orthorhombic CsK2TaTe4 (cesium potassium tantalum telluride) in Pnma, No. 62; r2SCAN+rVV10; D_calc 4.59 g cm⁻³; energy relative to competing phases -2 meV atom⁻¹; cohesive energy 3.60 eV per atom